First-principles data

Zr₃Ni₄ (space group I4/mmm, no. 139) was studied in MACE-MPA-0 (machine-learned potential), where its GH equals 47.76 GPa, its Young's modulus (Voigt–Reuss–Hill average) equals 125.3 GPa, its elastic stiffness constant C11 equals 164.5 GPa, its elastic stiffness constant C12 equals 96.50 GPa, its elastic stiffness constant C13 equals 82.85 GPa and its elastic stiffness constant C33 equals 150.3 GPa. Lu5TiZn6 (space group Immm) was studied in MACE-MPA-0 (machine-learned potential), where its GH equals 32.00 GPa, its Young's modulus (Voigt–Reuss–Hill average) equals 82.06 GPa, its VRH Poisson's ratio equals 0.282, its speed of sound (longitudinal, polycrystalline) equals 3.423 km s⁻¹, its transverse wave speed cT in a polycrystalline solid equals 1.886 km s⁻¹ and its elastic Debye temperature θD equals 229.7 K. Within PBEsol, V₃Co₂Pt (space group P4/mmm, no. 123) (remark: doubtful) is found to have a GH of 105.5 GPa, a Young's modulus (Voigt–Reuss–Hill average) of 278.4 GPa, an elastic stiffness constant C33 of 395.5 GPa, a VRH Poisson's ratio of 0.319, a speed of sound (longitudinal, polycrystalline) of 6.119 km s⁻¹ and a transverse wave speed cT in a polycrystalline solid of 3.154 km s⁻¹. Pb3Sn2Se2Te3 (space group C2/m) was studied in PBEsol, where its GH equals 29.03 GPa, its Young's modulus (Voigt–Reuss–Hill average) equals 72.65 GPa, its VRH Poisson's ratio equals 0.251, its speed of sound (longitudinal, polycrystalline) equals 3.381 km s⁻¹, its transverse wave speed cT in a polycrystalline solid equals 1.948 km s⁻¹ and its elastic Debye temperature θD equals 206.4 K. Within PET-OMat-S (machine-learned potential), NbTi₃P₂ (space group I4mm, no. 107) is found to have a GH of 89.52 GPa, a Young's modulus (Voigt–Reuss–Hill average) of 226.6 GPa, an elastic stiffness constant C11 of 250.4 GPa, an elastic stiffness constant C12 of 114.6 GPa, an elastic stiffness constant C13 of 101.0 GPa and an elastic stiffness constant C33 of 323.2 GPa. Li₄MnVP₃O₁₂ (space group P1, no. 1) was studied in PBEsol, where its GH equals 39.47 GPa, its Young's modulus (Voigt–Reuss–Hill average) equals 102.7 GPa, its maximum site-projected spin moment equals 4.238 Bohr magnetons, its VRH Poisson's ratio equals 0.301, its speed of sound (longitudinal, polycrystalline) equals 6.822 km s⁻¹ and its transverse wave speed cT in a polycrystalline solid equals 3.639 km s⁻¹. Within PBEsol, In4Ga2P5As (space group P3m1) is found to have a GH of 35.30 GPa, a Young's modulus (Voigt–Reuss–Hill average) of 90.32 GPa, an elastic stiffness constant C11 of 119.1 GPa, an elastic stiffness constant C12 of 43.38 GPa, an elastic stiffness constant C13 of 38.34 GPa and an elastic stiffness constant C33 of 136.1 GPa. Na2SnBr4 (space group Cmmm) was studied in WC, where its GH equals 7.44 GPa, its Young's modulus (Voigt–Reuss–Hill average) equals 18.69 GPa, its VRH Poisson's ratio equals 0.256, its speed of sound (longitudinal, polycrystalline) equals 2.470 km s⁻¹ and its transverse wave speed cT in a polycrystalline solid equals 1.415 km s⁻¹. Within PBEsol, Cs3NbO8 (space group I-42m) is found to have a GH of 11.59 GPa, a Young's modulus (Voigt–Reuss–Hill average) of 30.76 GPa, an elastic stiffness constant C11 of 63.73 GPa, an elastic stiffness constant C12 of 22.36 GPa and an elastic stiffness constant C13 of 15.65 GPa. Mn₂NiZnC (space group P4/mmm, no. 123) was studied in PET-OMat-S (machine-learned potential), where its GH equals 78.46 GPa, its Young's modulus (Voigt–Reuss–Hill average) equals 202.1 GPa, its elastic stiffness constant C11 equals 321.1 GPa, its elastic stiffness constant C12 equals 94.03 GPa, its elastic stiffness constant C13 equals 70.77 GPa and its elastic stiffness constant C33 equals 316.7 GPa. Within MACE-MPA-0 (machine-learned potential), Cd₃Y₄Fe₂ (space group P2/m, no. 10) (lattice parameters set to Mg₃Y₄Fe₂ values) is found to have a GH of 22.37 GPa, a Young's modulus (Voigt–Reuss–Hill average) of 56.98 GPa, a VRH Poisson's ratio of 0.274, a speed of sound (longitudinal, polycrystalline) of 3.455 km s⁻¹, a transverse wave speed cT in a polycrystalline solid of 1.929 km s⁻¹ and an elastic Debye temperature θD of 219.6 K. Within PET-OMat-S (machine-learned potential), Ca₂BiI (space group P4/mmm, no. 123) is found to have a GH of 16.37 GPa, a Young's modulus (Voigt–Reuss–Hill average) of 41.10 GPa, an elastic stiffness constant C11 of 42.88 GPa, an elastic stiffness constant C12 of 21.90 GPa, an elastic stiffness constant C13 of 11.55 GPa and an elastic stiffness constant C33 of 79.76 GPa. Within MACE-MPA-0 (machine-learned potential), Rh₂NiAg₃ (space group C2/m, no. 12) is found to have a GH of 50.55 GPa, a Young's modulus (Voigt–Reuss–Hill average) of 135.7 GPa, a VRH Poisson's ratio of 0.342, a speed of sound (longitudinal, polycrystalline) of 4.473 km s⁻¹, a transverse wave speed cT in a polycrystalline solid of 2.190 km s⁻¹ and an elastic Debye temperature θD of 294.1 K. ZnZrPd2 (space group P63/mmc) was studied in PET-OMAD-S (machine-learned potential), where its GH equals 41.89 GPa, its Young's modulus (Voigt–Reuss–Hill average) equals 114.5 GPa, its elastic stiffness constant C11 equals 206.7 GPa, its elastic stiffness constant C12 equals 120.0 GPa, its elastic stiffness constant C13 equals 98.77 GPa and its elastic stiffness constant C33 equals 240.6 GPa. Within MACE-MPA-0 (machine-learned potential), MnRu₄Pb₃ (space group I4/mmm, no. 139) is found to have a GH of 56.22 GPa, a Young's modulus (Voigt–Reuss–Hill average) of 151.2 GPa, a highest zone-center phonon frequency of the computed cell of 179.8 1/cm, a VRH Poisson's ratio of 0.345, a speed of sound (longitudinal, polycrystalline) of 4.269 km s⁻¹ and a transverse wave speed cT in a polycrystalline solid of 2.079 km s⁻¹. IrAsO₄ (space group C2/c, no. 15) was studied in MACE-MPA-0 (machine-learned potential), where its GH equals 49.01 GPa, its Young's modulus (Voigt–Reuss–Hill average) equals 127.2 GPa, its VRH Poisson's ratio equals 0.298, its speed of sound (longitudinal, polycrystalline) equals 4.792 km s⁻¹, its transverse wave speed cT in a polycrystalline solid equals 2.570 km s⁻¹ and its elastic Debye temperature θD equals 369.6 K. Within SevenNet-0 (machine-learned potential), PtNi₅ (space group P6̄2m, no. 189) is found to have a GH of 65.17 GPa, a Young's modulus (Voigt–Reuss–Hill average) of 178.0 GPa, an elastic stiffness constant C11 of 303.9 GPa, an elastic stiffness constant C12 of 189.1 GPa, an elastic stiffness constant C13 of 159.5 GPa and an elastic stiffness constant C33 of 368.9 GPa. Cd₂AlO₄ (space group I4/mmm, no. 139) was studied in SevenNet-l3i5 (machine-learned potential), where its GH equals 49.30 GPa, its Young's modulus (Voigt–Reuss–Hill average) equals 133.6 GPa, its elastic stiffness constant C11 equals 197.1 GPa, its elastic stiffness constant C12 equals 108.8 GPa, its elastic stiffness constant C13 equals 138.6 GPa and its elastic stiffness constant C33 equals 246.8 GPa. Rh₁₀HfGe₅ (space group Pm, no. 6) was studied in PET-OMAD-S (machine-learned potential), where its GH equals 68.18 GPa, its Young's modulus (Voigt–Reuss–Hill average) equals 183.4 GPa, its VRH Poisson's ratio equals 0.345, its speed of sound (longitudinal, polycrystalline) equals 4.979 km s⁻¹, its transverse wave speed cT in a polycrystalline solid equals 2.424 km s⁻¹ and its elastic Debye temperature θD equals 336.0 K. TaCuAl (space group Imma, no. 74) was studied in MACE-MPA-0 (machine-learned potential), where its GH equals 101.7 GPa, its Young's modulus (Voigt–Reuss–Hill average) equals 258.8 GPa, its VRH Poisson's ratio equals 0.273, its speed of sound (longitudinal, polycrystalline) equals 5.592 km s⁻¹, its transverse wave speed cT in a polycrystalline solid equals 3.126 km s⁻¹ and its elastic Debye temperature θD equals 425.4 K. Within PET-OMat-S (machine-learned potential), TaMoNiAl (space group F4̄3m, no. 216) is found to have a GH of 69.70 GPa, a Young's modulus (Voigt–Reuss–Hill average) of 185.7 GPa, an elastic stiffness constant C11 of 253.4 GPa, an elastic stiffness constant C12 of 149.1 GPa, an elastic stiffness constant C44 of 84.68 GPa and a VRH Poisson's ratio of 0.332. Cu₃SbTe₄ (space group P4̄3m, no. 215) was studied in MACE-MPA-0 (machine-learned potential), where its GH equals 11.82 GPa, its Young's modulus (Voigt–Reuss–Hill average) equals 32.59 GPa, its elastic stiffness constant C11 equals 56.17 GPa, its elastic stiffness constant C12 equals 38.82 GPa, its elastic stiffness constant C44 equals 14.55 GPa and its VRH Poisson's ratio equals 0.378. Within SevenNet-0 (machine-learned potential), Cd₇BeS₆Se₂ (space group P3m1, no. 156) is found to have a GH of 11.15 GPa, a Young's modulus (Voigt–Reuss–Hill average) of 31.25 GPa, an elastic stiffness constant C11 of 67.98 GPa, an elastic stiffness constant C12 of 46.75 GPa, an elastic stiffness constant C13 of 39.46 GPa and an elastic stiffness constant C33 of 91.01 GPa. BaZn2Si (space group R3m) was studied in MACE-MPA-0 (machine-learned potential), where its GH equals 22.86 GPa, its Young's modulus (Voigt–Reuss–Hill average) equals 57.86 GPa, its elastic stiffness constant C11 equals 77.72 GPa, its elastic stiffness constant C12 equals 30.40 GPa, its elastic stiffness constant C13 equals 24.31 GPa and its elastic stiffness constant C33 equals 60.43 GPa. Within PET-OMat-S (machine-learned potential), D022-TiNi₃ is found to have a GH of 80.31 GPa, a Young's modulus (Voigt–Reuss–Hill average) of 210.6 GPa, an energy per atom referenced to the P63/mmc structure of 47.91 meV atom⁻¹, a VRH Poisson's ratio of 0.311, a speed of sound (longitudinal, polycrystalline) of 6.083 km s⁻¹ and a transverse wave speed cT in a polycrystalline solid of 3.183 km s⁻¹. KUF₆ (space group R3̄, no. 148) was studied in LDA+U (remark: doubtful), where its GH equals 12.49 GPa, its Young's modulus (Voigt–Reuss–Hill average) equals 32.33 GPa, its elastic stiffness constant C11 equals 60.44 GPa, its elastic stiffness constant C12 equals 20.93 GPa, its elastic stiffness constant C13 equals 5.49 GPa and its elastic stiffness constant C33 equals 53.26 GPa. Within PET-MAD-S 1.6 (machine-learned potential), WTlCl6 (space group F-43m) is found to have a GH of 5.04 GPa, a Young's modulus (Voigt–Reuss–Hill average) of 13.30 GPa, an elastic stiffness constant C11 of 15.58 GPa, an elastic stiffness constant C12 of 10.71 GPa, an elastic stiffness constant C44 of 8.17 GPa and a VRH Poisson's ratio of 0.320. Within PET-OMat-S (machine-learned potential), Cu₁₃Co₂ (space group C2/m, no. 12) is found to have a GH of 53.60 GPa, a Young's modulus (Voigt–Reuss–Hill average) of 143.4 GPa, a VRH Poisson's ratio of 0.338, a speed of sound (longitudinal, polycrystalline) of 4.948 km s⁻¹, a transverse wave speed cT in a polycrystalline solid of 2.447 km s⁻¹ and an elastic Debye temperature θD of 360.5 K. Within MACE-MPA-0 (machine-learned potential), Sc₂Ag₅ (space group I4/mmm, no. 139) is found to have a GH of 22.39 GPa, a Young's modulus (Voigt–Reuss–Hill average) of 60.54 GPa, an elastic stiffness constant C11 of 80.58 GPa, an elastic stiffness constant C12 of 72.66 GPa, an elastic stiffness constant C13 of 59.04 GPa and an elastic stiffness constant C33 of 75.59 GPa. Within MACE-MPA-0 (machine-learned potential), In₃AlP₂Sb₂ (space group P4̄m2, no. 115) is found to have a GH of 22.29 GPa, a Young's modulus (Voigt–Reuss–Hill average) of 59.08 GPa, an elastic stiffness constant C11 of 91.48 GPa, an elastic stiffness constant C12 of 29.95 GPa, an elastic stiffness constant C13 of 47.04 GPa and an elastic stiffness constant C33 of 75.49 GPa. Nb₂Cu₃Ni (space group P6₃/mmc, no. 194) was studied in MACE-MPA-0 (machine-learned potential), where its GH equals 64.68 GPa, its Young's modulus (Voigt–Reuss–Hill average) equals 172.5 GPa, its elastic stiffness constant C11 equals 260.7 GPa, its elastic stiffness constant C12 equals 140.1 GPa, its elastic stiffness constant C13 equals 122.4 GPa and its elastic stiffness constant C33 equals 259.3 GPa. Within MACE-MPA-0 (machine-learned potential), In₄GaP₄As (space group I4̄m2, no. 119) is found to have a GH of 28.40 GPa, a Young's modulus (Voigt–Reuss–Hill average) of 74.48 GPa, an elastic stiffness constant C11 of 109.0 GPa, an elastic stiffness constant C12 of 31.40 GPa, an elastic stiffness constant C13 of 54.25 GPa and an elastic stiffness constant C33 of 94.90 GPa.